Simulation summary

- MoVSe4 (Cmmm): vdW-DF density of states within about 0.2 eV of the Fermi energy 0.900 states/eV per atom, spin polarisation near the Fermi level 9.98 %, maximum local spin moment 0.850 Bohr magnetons
- TiTaSiGe (Pmmm): vdW-DF-cx density of states within about 0.2 eV of the Fermi energy 0.516 states/eV per atom
- MoReSSe3 (P3m1), under 2 GPa: PBE+D3(BJ) density of states within about 0.2 eV of the Fermi energy 0.529 states/eV per atom
- Ga2S2Te (I4/mmm), with the lattice vectors of In2S2Te: GGA-PBEsol density of states within about 0.2 eV of the Fermi energy 0.923 states/eV per atom
- TaNbCo3Cu3 (P-6m2), +2.4% (11-20) biaxial strain: DFT-LDA density of states within about 0.2 eV of the Fermi energy 0.806 states/eV per atom
- Ag2SnWS6 (R3): GGA-PBE (remark: doubtful) density of states within about 0.2 eV of the Fermi energy 0.273 states/eV per atom
- Nb4Se3 (R-3m): GGA-PBE density of states within about 0.2 eV of the Fermi energy 0.836 states/eV per atom
- Ru, +0.75% (10-10) biaxial strain: r²SCAN density of states within about 0.2 eV of the Fermi energy 0.802 states/eV per atom, Fermi velocity averaged over the Fermi surface 6.582 10⁵ m/s, total energy per atom referenced to zero strain 3.271 meV per atom, mean in-plane stress σ∥ (positive = tensile) 5.224 GPa
- LiAg7 (Fm-3m), +3% shear strain between [001] and [110]: GGA-PBEsol (remark: doubtful: the k-mesh, or the interpolation on it, may be too coarse) density of states within about 0.2 eV of the Fermi energy 0.283 states/eV per atom
- WP (P6_3mc): rev-vdW-DF2 density of states within about 0.2 eV of the Fermi energy 0.667 states/eV per atom, Fermi velocity averaged over the Fermi surface 4.369 10⁵ m/s
- GaB3N3Sb (Pmm2), at 2 GPa: rev-vdW-DF2 density of states within about 0.2 eV of the Fermi energy 0.114 states/eV per atom
- BC8 Ge: GGA-PBEsol density of states within about 0.2 eV of the Fermi energy 0.205 states/eV per atom